- Hf0.25Zr0.75O2:Ba (6.25 cat%) in the monoclinic P21/c phase with compensating V_O on 3.12% of sites, cell and ions relaxed to zero stress, single Zr23Hf7Ba2O62 SQS cell: r2SCAN+rVV10 (remark: not checked against measurements) shortest edge of the pseudocubic cell 5.100 Å, middle edge of the pseudocubic cell 5.282 Å, longest edge of the pseudocubic cell 5.288 Å
- beta-Ga2O3 (space group No. 12), F-vacancy pair (FO–VGa), charge -1, spin 1/2, on the Ga site with 4 O at a mean 1.84 Å and the O site with 3 Ga at a mean 1.91 Å, about Cs symmetry, nucleus: Ga with 4 O at 1.82 to 1.86 Å, 4.28 Å from the atom with the most spin: DD-PBE0 on HSE06 geometries (remark: the isotropic part lacks core polarization) isotropic ⁶⁹Ga hyperfine coupling a -3.80 MHz, axial ⁶⁹Ga hyperfine coupling b (A∥ = a + 2b) 0.40 MHz
- an isolated pair of neutral Li and Mo atoms, lowest electronic state found, relative to the separate atoms: scalar-relativistic PBE0 (remark: not checked against measurements) interaction energy (1.4 Å apart) 6.100 eV, interaction energy (1.5 Å apart) 4.703 eV, interaction energy (1.6 Å apart) 3.456 eV, interaction energy (1.8 Å apart) 1.594 eV, interaction energy (2 Å apart) 0.453 eV, interaction energy (2.2 Å apart) -0.227 eV
- dissociation of adsorbed SiH2I2 into SiHI2* and H* on Si-terminated NiSi2(111): RPBE//rev-vdW-DF2 energy of the transition state relative to the gas-phase reactant 1.01 eV
- gas-phase reaction BH2N(CH3)2 → CH3NCH2 + BH3: RPBE//PBE0-D3(BJ) (remark: not checked against measurements) reaction enthalpy at 298 K 229.6 kJ/mol
- gas-phase reaction In(OiPr)3 + NH3 → In(NH2)(OiPr)2 + iPrOH: transition-state theory on ωB97M(2)//PBE0-D3(BJ) (remark: not checked against measurements; the saddle lies below the separated products; the reactants first form a complex; the barrier from the reactants' complex may be much higher) log10 of the rate per molecule in s⁻¹ under 100 Pa of the co-reactant (200 °C) 5.8, log10 of the rate per molecule in s⁻¹ under 100 Pa of the co-reactant (300 °C) 5.3, log10 of the rate per molecule in s⁻¹ under 100 Pa of the co-reactant (400 °C) 4.9
- dried non-crystalline SiO2 featuring exposed, strained Si sites and free OH groups at an areal density of 1.4 nm⁻², reaction HfCl4 → HfCl3* + Cl* at a full inhibitor layer of butanethiol (bound by BuSH → C4H9S* + H*; 0.7 per nm²), supercell area 1.45 nm², p_gas = 10 Pa: transition-state theory on optB88-vdW//r2SCAN+rVV10 (remark: not checked against measurements; from a constrained structure, not a true saddle; one patch of a glass that a learned potential made; the product can fall back, so it assumes a further step that takes 1 s; the slab has a lower form; with estimated vibrations) log10 of the net rate per site in s⁻¹, ignoring competing reactions (150 °C) -1.0, log10 of the net rate per site in s⁻¹, ignoring competing reactions (250 °C) -3.2, log10 of the net rate per site in s⁻¹, ignoring competing reactions (350 °C) -4.7
- CH2CCH(ads) on β-Mo2N(001) (Mo/N-term.): rev-vdW-DF2 (remark: this method missed its lab check) formation energy (against CH4(g) and H2(g)) 2.18 eV
- ZnO (space group P63mc), prismatic stacking fault on (11-20), with a shift of 1/2[1-101]: PBEsol on r2SCAN geometries (remark: not checked against measurements) fault energy 487 mJ/m²
- wurtzite Al0.67Sc0.33N(0001) film sandwiched between two Pt(111) electrodes under short-circuit boundary conditions, 8 cation planes thick, ordered alloy with zigzag chains of the rarer cation, fcc Pt strained to fit the film, abrupt single-domain model, with 2/3 N added for each outermost cation at its top interface, polarized toward the top interface: r2SCAN+rVV10 (remark: not checked against measurements) shift of the top interface's electron barrier from the stoichiometric interface's 0.00 eV
- gaseous Y(SH)3, name: tris(sulfanyl)yttrium: ωB97M-V//ωB97X-D3(BJ) Y 4d share of the extra electron's orbital in the relaxed anion 39 %, Y 5s share of the extra electron's orbital in the relaxed anion 36 %, share of the extra electron's orbital in the relaxed anion that lies outside the free atoms' occupied shells 18 %, root-mean-square radius of the extra electron's orbital in the relaxed anion 2.2 Å
- (111)-oriented SrTiO3/SrSnO3 perovskite superlattice, C2/m phase, 3/1 cation-layer periodicity, no external stress: r2SCAN+rVV10 (remark: not checked against measurements) share of O in the valence band edge 0.98, share of Ti in the conduction band edge 0.90, share of O in the conduction band edge 0.06
- amorphous Ga-Zn oxide (Ga:Zn = 1:2), Ga atom (neighbours O at 1.83, 1.86 and 1.90 Å; nearest metal Zn at 2.94 Å; 1.75 Å from the defect) with the most spin in its sphere at an O vacancy (charge +1; the missing O was bonded to 1 Ga and 3 Zn; nearest metals Ga at 1.7 Å, Zn at 1.8 Å, Zn at 2.6 Å, Zn at 2.6 Å and Zn at 3.5 Å): HSE06 on r2SCAN geometries (remark: a learned potential made the glass; this form is never the stable one in HSE06) net s spin on the atom (in its PAW sphere) 0.096 electrons, net p spin on the atom (in its PAW sphere) 0.107 electrons, net d spin on the atom (in its PAW sphere) 0.011 electrons
- beta-Si3N4, Ge substituting for N (GeN), charge +1, on the N site with 3 Si at 1.73 Å, atom: Ge with 1 N at 2.16 Å and 3 Si at 2.19 Å, part of the defect: PBEsol ΔSCF on r2SCAN geometries (remark: such values missed their lab check) core-level Ge 2p binding-energy shift (relative to Ge on Si's site at charge 0) -1.55 eV
- AlN, Fe interstitial (Fe_i), charge q = 0, 2S = 2, n_def = 1×10²⁰ cm⁻³, direction-averaged: PBEsol (partly with r2SCAN force constants) + T-matrix and Boltzmann transport (remark: the same calculation in r2SCAN missed its lab check; leaves out scattering by the defect's spin or reorientation) reduction of the lattice thermal conductivity at 300 K 61 %, added thermal resistivity at 300 K 5.0 m K/kW
- IrAl (space group Pm-3m), randomly placed Ir vacancies, 11.8 per 100 lattice sites, or 24% of the Ir sites: r2SCAN on PBEsol geometries rough share of the projected density of states at the Fermi level (on Ir) 89 %, rough share of the projected density of states at the Fermi level (on Al) 11 %
- gas-phase dissociation SnCl4(NCMe) → SnCl3(NCMe) + Cl, NCMe: acetonitrile: B2GP-PLYP-D3(BJ)//ωB97X-D3(BJ) (remark: not checked against measurements) bond dissociation energy at 0 K 3.41 eV
- amorphous Zr2Al2O7 network, reaction Zr-O + HF → Zr-F + H-O of one molecule with one Zr-O bond, at one 2.28 Å bond picked as typical, with the attacked Zr bonded to 8 O, and the leaving O to 2 Al and 2 Zr at angles of 99°, 102° and 135° to the bond, before the molecule comes: r2SCAN+rVV10 (remark: a learned potential made the glass) Bader charge of the attacked Zr 2.65 e, Bader charge of the leaving O -1.54 e
- amorphous In-Ga-Zn oxide (In:Ga:Zn = 4:2:3), In atom (bonded to 6 O at 2.10 to 2.46 Å), defect-free, quenched sample 2: LAK on r2SCAN geometries (remark: such values missed their lab check, which had only other elements; a learned potential made the glass) quadrupole coupling C_Q of ¹¹⁵In -205 MHz
- thermal ALD of NiSi on Ni/Si-terminated NiSi(111) from Ni(iPr-amd)2, then SiHCl3, then H2, doses: 10 Pa for 2 s then 100 Pa for 10 s then 100 Pa for 10 s, with 5 s purges, iPr-amd: N,N'-diisopropylacetamidinate: a mean-field microkinetic model on rev-vdW-DF2 (worse than guessing on published processes) (remark: this model missed its lab check; growth from the precursor alone may be false; the precursor already loosens a ligand as it lands; the model has no sink for the precursor's carbon, so any that stays limits growth; self-limited growth, off the film's composition) net Ni growth per cycle (400 °C) 1.5 atoms/nm², net Si growth per cycle (400 °C) 0.00 atoms/nm²
- gas-phase ion-pair formation e⁻ + SnCl2(NEtMe) → SnCl(NEtMe)⁺ + Cl⁻ + e⁻: B2GP-PLYP-D3(BJ)//ωB97X-D3(BJ) (remark: not checked against measurements) thermochemical threshold energy at 0 K 6.43 eV
- gas-phase dissociative ionization e⁻ + GeH2(OMe) → GeH2⁺ (as loosely held pieces) + OCH3 + 2 e⁻: CCSD(T)//ωB97X-D3(BJ) (remark: not checked against measurements) thermochemical threshold energy at 0 K 11.55 eV
- reaction C2HF5⁺(g) → CF3CHF⁺(g) + F(g), parent molecule: pentafluoroethane: ωB97M-V//ωB97X-D3(BJ) (remark: not checked against measurements) dissociation energy at 0 K 2.70 eV
- Al(N(CH3)2)(CH3) adsorbed on W(110): RPBE//rev-vdW-DF2 (remark: the same calculation in rev-vdW-DF2 missed its lab check) formation energy (against Al(s), CH4(g), NH3(g) and H2(g)) 1.46 eV
- HfO2:Sc (6.25 cat%) in the monoclinic P21/c phase with compensating V_O on 1.56% of sites, film constrained in plane to the (001) net of the polar phase, biaxially strained by -2%, own lowest-energy orientation, alloy modeled by one Hf30Sc2O63 SQS: LDA (remark: not checked against measurements) mean static permittivity (at fixed strain) 16.5, static permittivity normal to the film (at fixed strain, with its long axis along the film's normal and its twofold axis in the film's plane) 14.4, mean optical permittivity 4.99, lowest principal static permittivity (at fixed strain) 14.1, middle principal static permittivity (at fixed strain) 17.3, highest principal static permittivity (at fixed strain) 18.2
- amorphous form of InGaZnO4, O atom (bonded to 1 In, 1 Ga and 2 Zn at 1.86 to 2.25 Å), defect-free, melt-quenched sample 1: LAK on r2SCAN geometries (remark: such values missed their lab check; a learned potential made the glass) quadrupole coupling C_Q of ¹⁷O 2.54 MHz
- tungsten at the coincidence-lattice interface of copper (111) with the (0001) face of β-phase Si3N4, one impurity atom per 0.50 nm², near-coincidence match of 9:1 surface cells, in-plane rotation 0°, misfit accommodated by straining Si3N4 -0.3% and -0.3%: r²SCAN (remark: not checked against measurements; an idealized interface, with no sites tried inside the Si3N4; the conductor would break within itself first; the fracture surfaces are metastable) free-surface segregation energy from a substitutional site in bulk Cu (negative if bound) (solute on the Cu fracture surface) 0.04 eV
- zinc-blende GeSi, Zr substituting for Ge (ZrGe), RTA at 300 K, ordered configuration, 1×10²⁰ cm⁻³ neutral defects, Zr displaced from the lattice site on relaxation: PBEsol (partly with r2SCAN force constants) + T-matrix and Boltzmann transport (remark: the same calculation in r2SCAN missed its lab check; from a small supercell, whose images affect the defect strongly; the real, disordered material conducts heat much less well) phonon frequency (below which 50% of the heat is carried) 1.2 THz, phonon mean free path (below which 50% of the heat is carried) 910 nm
- amorphous phase of In-Ga-Zn-O with 2:2:1 cation stoichiometry, O atom (bonded to 2 In and 1 Ga; 3.74 Å from the defect) at interstitial H (charge -1; as H on metal; nearest metals In at 1.9 Å, In at 1.9 Å, Zn at 3.0 Å, Ga at 3.3 Å and In at 3.4 Å): r²SCAN (remark: not checked against measurements; a learned potential made the glass; usually not the lowest form at this charge; without the cell's charged background, about 0.2 eV higher per unit of positive charge; with the core hole its sign may differ) initial-state O 1s binding-energy shift (relative to its element's mean in the defect-free film) -0.26 eV, initial-state O 1s binding-energy shift (relative to the same atom without the defect) -0.05 eV
- wurtzite Al0.67Sc0.33N with Ca on 8.33% of the cation sites and O on 8.33% of the anion sites, zero stress, one Al28Sc16Ca4N44O4 SQS supercell, coherent switching path through the planar layered-hexagonal structure: r²SCAN (remark: not checked against measurements) switching barrier 107.6 meV per formula unit, energy of the reversed state relative to the start, with the dopants left in place 14.4 meV per formula unit, spontaneous polarization (half the charge switched along c) 100.0 μC/cm²
- orthorhombic Si2N2O (space group No. 36), F-N pair (FO–NO), charge 0, Cs symmetry, local vibrational mode: the 2nd highest of 2, in a phonon gap: r²SCAN (remark: may lie within the host's longitudinal optical band) share of the mode's kinetic energy (on a Si 1.61 Å from the defect's N, the higher in share of 2 such) 0.27, share of the mode's kinetic energy (on a Si 1.61 Å from the defect's N, the lower in share of 2 such) 0.27, share of the mode's kinetic energy (on the defect's N) 0.14
- hydroxylated monoclinic HfO2(-111), with 2.3 terminal OH and 2.3 bridging OH per nm², N atom (in C9H24HfN3O3; bonded to 2 C and Hf, and to Hf of the surface; one of 2 alike) of the adsorbed product of the step O-Hf(NEtMe)3* + O3 → O-Hf(NEtMe)2(NMeCHMe-OOOH)* (earlier: Hf(NEtMe)4 binds at O-H and loses NEtMe as HNEtMe), coverage 0.76 per nm²: HSE06 ΔSCF on r2SCAN+rVV10 geometries (remark: not checked against measurements; the product may have lower forms) core-level N 1s binding-energy shift (relative to N bonded to 2 C and Hf in gaseous Hf(NEtMe)4) 0.48 eV